Calculated properties

SevenNet-l3i5 (machine-learned potential) gives MgRuIrGe [F-43m] a polycrystalline longitudinal sound velocity of 4.916 km s⁻¹, a transverse elastic wave velocity in the polycrystal of 2.340 km s⁻¹ and a Θ$_{D}$ (elastic) of 322.7 K.

PBEsol+D3 gives monoclinic RbLiH$_{2}$Br$_{2}$Cl$_{2}$ [No. 5] a polycrystalline longitudinal sound velocity of 2.798 km s⁻¹, a transverse elastic wave velocity in the polycrystal of 1.386 km s⁻¹ and a Θ$_{D}$ (elastic) of 161.7 K.

DFT (PBEsol) predicts that trigonal LiAg$_{5}$I$_{6}$ (lithium silver iodide) [No. 157] has a polycrystalline longitudinal sound velocity of 2.576 km s⁻¹, a transverse elastic wave velocity in the polycrystal of 1.033 km s⁻¹ and a Θ$_{D}$ (elastic) of 108.4 K.

r2SCAN meta-GGA predicts that cubic hafnium(IV) sulfide (HfS$_{2}$) [No. 227] has a polycrystalline longitudinal sound velocity of 4.019 km s⁻¹, a transverse elastic wave velocity in the polycrystal of 2.404 km s⁻¹ and a Θ$_{D}$ (elastic) of 278.6 K.

DFT (PBEsol) gives monoclinic Mn$_{2}$Ag$_{2}$AlS$_{6}$ (manganese silver aluminum sulfide) [No. 12] a polycrystalline longitudinal sound velocity of 4.397 km s⁻¹, a transverse elastic wave velocity in the polycrystal of 1.905 km s⁻¹ and a Θ$_{D}$ (elastic) of 238.8 K.

HSE06 hybrid DFT predicts that tetragonal Pt$_{10}$CdSbSi$_{2}$ [No. 139] has a polycrystalline longitudinal sound velocity of 4.367 km s⁻¹, a transverse elastic wave velocity in the polycrystal of 2.122 km s⁻¹ and a Θ$_{D}$ (elastic) of 282.9 K.

DFT (PBEsol) gives FeIr2Rh [I4/mmm] a polycrystalline longitudinal sound velocity of 5.555 km s⁻¹, a transverse elastic wave velocity in the polycrystal of 3.169 km s⁻¹ and a Θ$_{D}$ (elastic) of 442.6 K.

DFT (PBEsol) predicts that monoclinic Sc$_{8}$RuPtPd$_{4}$Zn$_{2}$ [No. 12] has a polycrystalline longitudinal sound velocity of 4.955 km s⁻¹, a transverse elastic wave velocity in the polycrystal of 2.491 km s⁻¹ and a Θ$_{D}$ (elastic) of 321.3 K.

r2SCAN meta-GGA gives orthorhombic Al$_{3}$InPAsSb$_{2}$ [No. 38] a polycrystalline longitudinal sound velocity of 5.073 km s⁻¹, a transverse elastic wave velocity in the polycrystal of 2.868 km s⁻¹ and a Θ$_{D}$ (elastic) of 318.0 K.

PET-OMat-S (machine-learned potential) gives cubic CuSn$_{2}$ intermetallic [No. 225] a polycrystalline longitudinal sound velocity of 3.461 km s⁻¹, a transverse elastic wave velocity in the polycrystal of 1.494 km s⁻¹ and a Θ$_{D}$ (elastic) of 177.0 K.

DFT (PBEsol) predicts that Nb2Co3Cu [Ama2] has a polycrystalline longitudinal sound velocity of 6.187 km s⁻¹, a transverse elastic wave velocity in the polycrystal of 3.191 km s⁻¹ and a Θ$_{D}$ (elastic) of 458.5 K.

DFT (PBEsol) gives orthorhombic V$_{2}$TiO$_{5}$ (vanadium titanium oxide) [No. 63] a polycrystalline longitudinal sound velocity of 7.235 km s⁻¹, a transverse elastic wave velocity in the polycrystal of 3.226 km s⁻¹ and a Θ$_{D}$ (elastic) of 487.2 K.

DFT (PBEsol) predicts that Sc4Sb2PS [Cmmm] has a polycrystalline longitudinal sound velocity of 5.581 km s⁻¹, a transverse elastic wave velocity in the polycrystal of 3.204 km s⁻¹ and a Θ$_{D}$ (elastic) of 382.2 K.

AM05 gives antiperovskite Ba$_{3}$SnO [No. 221] a polycrystalline longitudinal sound velocity of 3.686 km s⁻¹, a transverse elastic wave velocity in the polycrystal of 2.207 km s⁻¹ and a Θ$_{D}$ (elastic) of 229.0 K.

DFT (PBEsol) gives monoclinic Pd$_{7}$CuAu intermetallic [No. 8] a polycrystalline longitudinal sound velocity of 4.604 km s⁻¹, a transverse elastic wave velocity in the polycrystal of 2.089 km s⁻¹ and a Θ$_{D}$ (elastic) of 287.6 K.

DFT (PBEsol) gives Mo3W3Si2 [R32] a polycrystalline longitudinal sound velocity of 6.088 km s⁻¹, a transverse elastic wave velocity in the polycrystal of 3.357 km s⁻¹ and a Θ$_{D}$ (elastic) of 456.4 K.

MACE-MPA-0 (machine-learned potential) gives Ba2LaFeO6 [Fm-3m] (remark: not the ground state) a polycrystalline longitudinal sound velocity of 5.171 km s⁻¹, a transverse elastic wave velocity in the polycrystal of 2.693 km s⁻¹ and a Θ$_{D}$ (elastic) of 361.4 K.

DFT (PBEsol) predicts that triclinic Li$_{2}$Cd$_{2}$In$_{2}$Te$_{5}$Se [No. 1] has a polycrystalline longitudinal sound velocity of 2.974 km s⁻¹, a transverse elastic wave velocity in the polycrystal of 1.513 km s⁻¹ and a Θ$_{D}$ (elastic) of 159.5 K.

DFT (PBEsol) gives MgBeZn2Te4 [Pm] a polycrystalline longitudinal sound velocity of 3.900 km s⁻¹, a transverse elastic wave velocity in the polycrystal of 2.072 km s⁻¹ and a Θ$_{D}$ (elastic) of 228.0 K.

DFT (PBEsol) predicts that monoclinic ScCuSeS [No. 8] has a polycrystalline longitudinal sound velocity of 5.302 km s⁻¹, a transverse elastic wave velocity in the polycrystal of 2.750 km s⁻¹ and a Θ$_{D}$ (elastic) of 345.0 K.

DFT (PBEsol) predicts that monoclinic Cu$_{8}$Li$_{5}$Zn intermetallic [No. 12] has a polycrystalline longitudinal sound velocity of 4.632 km s⁻¹, a transverse elastic wave velocity in the polycrystal of 2.380 km s⁻¹ and a Θ$_{D}$ (elastic) of 347.7 K.

DFT (PBEsol) predicts that monoclinic In$_{2}$GaAl$_{2}$As$_{5}$ (indium gallium aluminum arsenide) [No. 5] has a polycrystalline longitudinal sound velocity of 4.766 km s⁻¹, a transverse elastic wave velocity in the polycrystal of 2.659 km s⁻¹ and a Θ$_{D}$ (elastic) of 302.2 K.

HSE06 hybrid DFT gives hexagonal Zr$_{6}$AlGaP (zirconium aluminum gallium phosphide) [No. 174] a polycrystalline longitudinal sound velocity of 5.952 km s⁻¹, a transverse elastic wave velocity in the polycrystal of 3.384 km s⁻¹ and a Θ$_{D}$ (elastic) of 411.9 K.

DFT (PBEsol) gives monoclinic Rb$_{2}$Li$_{4}$Br$_{5}$Cl [No. 5] a polycrystalline longitudinal sound velocity of 3.189 km s⁻¹, a transverse elastic wave velocity in the polycrystal of 1.733 km s⁻¹ and a Θ$_{D}$ (elastic) of 194.3 K.

PET-MAD-S 1.6 (machine-learned potential) gives cubic Fr$_{2}$RbLuF$_{6}$ (francium rubidium lutetium fluoride) [No. 225] a polycrystalline longitudinal sound velocity of 2.903 km s⁻¹, a transverse elastic wave velocity in the polycrystal of 1.407 km s⁻¹ and a Θ$_{D}$ (elastic) of 166.0 K.

PET-OMAD-S (machine-learned potential) gives cubic tungsten(VI) sulfide (WS$_{3}$) [No. 221] a polycrystalline longitudinal sound velocity of 5.704 km s⁻¹, a transverse elastic wave velocity in the polycrystal of 2.877 km s⁻¹ and a Θ$_{D}$ (elastic) of 328.5 K.

MACE-MPA-0 (machine-learned potential) gives rock-salt stannous telluride [No. 225] a polycrystalline longitudinal sound velocity of 3.235 km s⁻¹, a transverse elastic wave velocity in the polycrystal of 1.822 km s⁻¹ and a Θ$_{D}$ (elastic) of 188.7 K. In the lab, SnTe (Fm-3m) shows a longitudinal speed of sound of 3.23 km/s (298 K), a transverse speed of sound of 1750 m/s (ultrasonic pulse echo) and a Debye temperature of 175 K (cubic NaCl, calorimetric, three-dimensional Debye fit, 50 K to room temperature).

DFT (PBEsol) predicts that triclinic La$_{3}$YCu$_{4}$S$_{4}$Te$_{4}$ [No. 1] has a polycrystalline longitudinal sound velocity of 4.273 km s⁻¹, a transverse elastic wave velocity in the polycrystal of 2.373 km s⁻¹ and a Θ$_{D}$ (elastic) of 280.2 K.

r2SCAN meta-GGA gives monoclinic Ba$_{3}$Sr$_{3}$Ir$_{3}$AlGa$_{2}$ [No. 8] a polycrystalline longitudinal sound velocity of 2.521 km s⁻¹, a transverse elastic wave velocity in the polycrystal of 1.173 km s⁻¹ and a Θ$_{D}$ (elastic) of 120.1 K.

DFT (PBEsol) predicts that monoclinic Hf$_{2}$BiSb$_{5}$ (hafnium bismuth antimonide) [No. 8] has a polycrystalline longitudinal sound velocity of 3.761 km s⁻¹, a transverse elastic wave velocity in the polycrystal of 2.132 km s⁻¹ and a Θ$_{D}$ (elastic) of 242.9 K.

DFT (PBEsol) gives rhombohedral Ta$_{2}$V$_{3}$Mo intermetallic [No. 166] a polycrystalline longitudinal sound velocity of 5.463 km s⁻¹, a transverse elastic wave velocity in the polycrystal of 2.698 km s⁻¹ and a Θ$_{D}$ (elastic) of 364.7 K.

HSE06 hybrid DFT predicts that orthorhombic NbW$_{2}$Rh$_{3}$Al$_{6}$ intermetallic [No. 65] has a polycrystalline longitudinal sound velocity of 5.683 km s⁻¹, a transverse elastic wave velocity in the polycrystal of 2.891 km s⁻¹ and a Θ$_{D}$ (elastic) of 396.6 K.